DFT results

Q: What does r2SCAN + T-matrix and Boltzmann transport give for Cuᵢ in MgO (space group Fm-3m, No. 225) (charge state +1, free-carrier scattering neglected, defect concentration 1 × 10²⁰ cm⁻³, T = 300 K, RTA) (remark: this method missed its lab check on dopants that give free carriers; the defect's scattering is probably a little low; may not be converged in the phonon mesh; rough, as an atom is too loosely held to be harmonic)?
A: The upper cutoff frequency for 50% of the cumulative phonon thermal conductivity is 6.4 THz and the phonon MFP Λ at κ_cum/κL = 50% is 24 nm.

Task: estimate the PBEsol (partly with r2SCAN force constants) + T-matrix and Boltzmann transport result for interstitial Mg in zinc-blende GaAs (space group F-43m) (charge +2, no free-carrier scattering, 1e20 defects/cm³, 300 K, relaxation-time approximation) (remark: the same calculation in r2SCAN missed its lab check on dopants that give free carriers; the defect's scattering is probably a little low).
Answer: upper cutoff frequency for 50% of the cumulative phonon thermal conductivity 1.3 THz and phonon MFP Λ at κ_cum/κL = 50% 320 nm

Q: What does r2SCAN + T-matrix and Boltzmann transport give for Bi_In in zinc blende InP (space group F-43m, No. 216) (defect charge q = 0, n_def = 1 × 10^20 cm^-3, T = 300 K, RTA solution) (remark: this method missed its lab check)?
A: The upper cutoff frequency for 50% of the cumulative phonon thermal conductivity is 1.2 THz and the phonon MFP Λ at κ_cum/κL = 50% is 160 nm.

Task: estimate the HSE06 (partly with r2SCAN force constants) + T-matrix and Boltzmann transport result for B_Be in α-BeO (charge state -1, off-center B, free-carrier scattering neglected, defect concentration 1×10²⁰ cm⁻³, 300 K, RTA) (remark: the same calculation in r2SCAN missed its lab check on dopants that give free carriers; the defect's scattering is probably a little low).
Answer: upper cutoff frequency for 50% of the cumulative phonon thermal conductivity 8.7 THz and phonon MFP Λ at κ_cum/κL = 50% 33 nm

Task: estimate the PBEsol (partly with r2SCAN force constants) + T-matrix and Boltzmann transport result for Cl_C in C (space group Fd-3m, No. 227) (defect charge +2, spin moment 1 μB, 1×10²⁰ defects per cm³, 300 K, BTE-RTA, phonon-electron scattering not included) (remark: the same calculation in r2SCAN missed its lab check on dopants that give free carriers; leaves out scattering by the defect's spin or reorientation; from a small supercell, whose images affect the defect strongly; the force constants are rough).
Answer: upper cutoff frequency for 50% of the cumulative phonon thermal conductivity 7.2 THz and phonon MFP Λ at κ_cum/κL = 50% 240 nm

Q: What does HSE06 (partly with r2SCAN force constants) + T-matrix and Boltzmann transport give for Fe on C's site in 4H-SiC (space group P63mc) (4H polytype, quasi-cubic (k) C site, neutral, Fe relaxed off the site, like an interstitial beside a vacancy, 1e20 defects/cm³, 300 K, relaxation-time approximation) (remark: the same calculation in r2SCAN missed its lab check; from a small supercell, whose images affect the defect strongly)?
A: The upper cutoff frequency for 50% of the cumulative phonon thermal conductivity is 2.4 THz and the phonon MFP Λ at κ_cum/κL = 50% is 2100 nm.

Q: What does r2SCAN + T-matrix and Boltzmann transport give for Cd on Zn's site in ZnTe (space group F-43m) (neutral, 1e20 defects/cm³, 300 K, relaxation-time approximation) (remark: this method missed its lab check; a lower structure may have been missed; this charge state may not be the stable one)?
A: The upper cutoff frequency for 50% of the cumulative phonon thermal conductivity is 0.93 THz and the phonon MFP Λ at κ_cum/κL = 50% is 400 nm.

Task: estimate the HSE06 (partly with r2SCAN force constants) + T-matrix and Boltzmann transport result for C_Al in zinc blende AlP (charge state +1, free-carrier scattering neglected, defect concentration 1 × 10²⁰ cm⁻³, T = 300 K, RTA) (remark: the same calculation in r2SCAN missed its lab check on dopants that give free carriers; the defect's scattering is probably a little low).
Answer: upper cutoff frequency for 50% of the cumulative phonon thermal conductivity 2.3 THz and phonon MFP Λ at κ_cum/κL = 50% 430 nm

Task: estimate the PBEsol (partly with r2SCAN force constants) + T-matrix and Boltzmann transport result for interstitial Li in zinc-blende InAs (space group F-43m) (charge +1, no free-carrier scattering, 1e20 defects/cm³, 300 K, relaxation-time approximation) (remark: the same calculation in r2SCAN missed its lab check on dopants that give free carriers; the defect's scattering is probably a little low; the host's gap nearly or wholly closes in this functional).
Answer: upper cutoff frequency for 50% of the cumulative phonon thermal conductivity 0.95 THz and phonon MFP Λ at κ_cum/κL = 50% 370 nm

Task: estimate the r2SCAN + T-matrix and Boltzmann transport result for As_O in alpha-Al₂O₃ (space group R-3c, No. 167) (charge state -1, free-carrier scattering neglected, defect concentration 1 × 10²⁰ cm⁻³, T = 300 K, RTA) (remark: this method missed its lab check on dopants that give free carriers; the defect's scattering is probably a little low).
Answer: upper cutoff frequency for 50% of the cumulative phonon thermal conductivity 3.9 THz and phonon MFP Λ at κ_cum/κL = 50% 41 nm

Task: estimate the r2SCAN + T-matrix and Boltzmann transport result for Oᵢ in zinc blende GeSi (chemically ordered cell with 1 × 10²⁰ neutral defects per cm³, at 300 K within the relaxation time approximation) (remark: this method missed its lab check; the real, disordered material conducts heat much less well; rough, as an atom is too loosely held to be harmonic).
Answer: upper cutoff frequency for 50% of the cumulative phonon thermal conductivity 1.7 THz and phonon MFP Λ at κ_cum/κL = 50% 750 nm

Task: estimate the PBEsol (partly with r2SCAN force constants) + T-matrix and Boltzmann transport result for Y_Ga in α-Ga₂O₃ (defect charge q = 0, n_def = 1 × 10^20 cm^-3, T = 300 K, RTA solution) (remark: the same calculation in r2SCAN missed its lab check).
Answer: upper cutoff frequency for 50% of the cumulative phonon thermal conductivity 2.4 THz and phonon MFP Λ at κ_cum/κL = 50% 57 nm

Task: estimate the HSE06 (partly with r2SCAN force constants) + T-matrix and Boltzmann transport result for H_As in zinc blende AlAs (space group F-43m, No. 216) (1×10²⁰ cm⁻³ neutral defects, hydrogen relaxed off-site into a vacancy–interstitial-like configuration, at 300 K in the relaxation time approximation) (remark: the same calculation in r2SCAN missed its lab check).
Answer: upper cutoff frequency for 50% of the cumulative phonon thermal conductivity 1.5 THz and phonon MFP Λ at κ_cum/κL = 50% 290 nm

Task: estimate the HSE06 (partly with r2SCAN force constants) + T-matrix and Boltzmann transport result for Hᵢ in beta-Si₃N₄ (space group P6₃/m, No. 176) (charge state +1, free-carrier scattering neglected, defect concentration 1 × 10²⁰ cm⁻³, T = 300 K, RTA) (remark: the same calculation in r2SCAN missed its lab check on dopants that give free carriers; the defect's scattering is probably a little low; this method makes the pure crystal's conductivity far too high).
Answer: upper cutoff frequency for 50% of the cumulative phonon thermal conductivity 4.5 THz and phonon MFP Λ at κ_cum/κL = 50% 290 nm

Task: estimate the r2SCAN + T-matrix and Boltzmann transport result for Y_B in cubic BN (defect charge q = 0, n_def = 1 × 10^20 cm^-3, T = 300 K, RTA solution) (remark: this method missed its lab check).
Answer: upper cutoff frequency for 50% of the cumulative phonon thermal conductivity 12 THz and phonon MFP Λ at κ_cum/κL = 50% 76 nm

Q: What does r2SCAN + T-matrix and Boltzmann transport give for Hf_Ga in wurtzite GaN (charge state +1, free-carrier scattering neglected, defect concentration 1 × 10²⁰ cm⁻³, T = 300 K, RTA) (remark: this method missed its lab check on dopants that give free carriers; the defect's scattering is probably a little low)?
A: The upper cutoff frequency for 50% of the cumulative phonon thermal conductivity is 2.2 THz and the phonon MFP Λ at κ_cum/κL = 50% is 310 nm.

Q: What does r2SCAN + T-matrix and Boltzmann transport give for O_Si in diamond cubic Si (charge state -1, 1 unpaired electron, off-center O, resembling a vacancy-interstitial pair, phonon-carrier scattering neglected, defect concentration 1×10²⁰ cm⁻³, 300 K, RTA) (remark: this method missed its lab check on dopants that give free carriers; leaves out scattering by the defect's spin or reorientation)?
A: The upper cutoff frequency for 50% of the cumulative phonon thermal conductivity is 1.3 THz and the phonon MFP Λ at κ_cum/κL = 50% is 1900 nm.

Task: estimate the PBEsol (partly with r2SCAN force constants) + T-matrix and Boltzmann transport result for Zn_Al in AlSb (space group F-43m, No. 216) (charge state -1, free-carrier scattering neglected, defect concentration 1 × 10²⁰ cm⁻³, T = 300 K, RTA) (remark: the same calculation in r2SCAN missed its lab check on dopants that give free carriers; the defect's scattering is probably a little low).
Answer: upper cutoff frequency for 50% of the cumulative phonon thermal conductivity 1.1 THz and phonon MFP Λ at κ_cum/κL = 50% 500 nm

Q: What does r2SCAN + T-matrix and Boltzmann transport give for As_Al in wurtzite AlN (space group P6₃mc, No. 186) (defect charge q = 0, n_def = 1 × 10^20 cm^-3, T = 300 K, RTA solution) (remark: this method missed its lab check)?
A: The upper cutoff frequency for 50% of the cumulative phonon thermal conductivity is 5.0 THz and the phonon MFP Λ at κ_cum/κL = 50% is 72 nm.

Task: estimate the PBEsol (partly with r2SCAN force constants) + T-matrix and Boltzmann transport result for Hf_In in bixbyite In₂O₃ (In position of site symmetry C2, defect charge +1, defect density 1E20/cm³, 300 K, BTE-RTA, electron-phonon scattering not included) (remark: the same calculation in r2SCAN missed its lab check on dopants that give free carriers; the defect's scattering is probably a little low).
Answer: upper cutoff frequency for 50% of the cumulative phonon thermal conductivity 1.5 THz and phonon MFP Λ at κ_cum/κL = 50% 120 nm

Task: estimate the HSE06 (partly with r2SCAN force constants) + T-matrix and Boltzmann transport result for Zr_Ge in diamond-cubic Ge (charge q = 0, with off-site relaxation of Zr, n_def = 1×10²⁰ cm⁻³, T = 300 K, relaxation-time approx.) (remark: the same calculation in r2SCAN missed its lab check; from a small supercell, whose images affect the defect strongly).
Answer: upper cutoff frequency for 50% of the cumulative phonon thermal conductivity 0.86 THz and phonon MFP Λ at κ_cum/κL = 50% 1100 nm

Q: What does PBEsol (partly with r2SCAN force constants) + T-matrix and Boltzmann transport give for N_O in wurtzite ZnO (space group P6₃mc, No. 186) (charge state -1, free-carrier scattering neglected, defect concentration 1 × 10²⁰ cm⁻³, T = 300 K, RTA) (remark: the same calculation in r2SCAN missed its lab check on dopants that give free carriers; the defect's scattering is probably a little low)?
A: The upper cutoff frequency for 50% of the cumulative phonon thermal conductivity is 2.1 THz and the phonon MFP Λ at κ_cum/κL = 50% is 130 nm.

Q: What does HSE06 (partly with r2SCAN force constants) + T-matrix and Boltzmann transport give for Al on Ga's site in zinc-blende GaP (space group F-43m) (neutral, 1e20 defects/cm³, 300 K, relaxation-time approximation) (remark: the same calculation in r2SCAN missed its lab check)?
A: The upper cutoff frequency for 50% of the cumulative phonon thermal conductivity is 1.9 THz and the phonon MFP Λ at κ_cum/κL = 50% is 780 nm.

Task: estimate the HSE06 (partly with r2SCAN force constants) + Boltzmann transport (3- and 4-phonon and isotope scattering) result for zinc-blende GaSb (space group F-43m) (300 K, relaxation-time approximation).
Answer: upper cutoff frequency for 10% of the cumulative phonon thermal conductivity 0.47 THz, upper cutoff frequency for 50% of the cumulative phonon thermal conductivity 1.2 THz and upper cutoff frequency for 90% of the cumulative phonon thermal conductivity 2.8 THz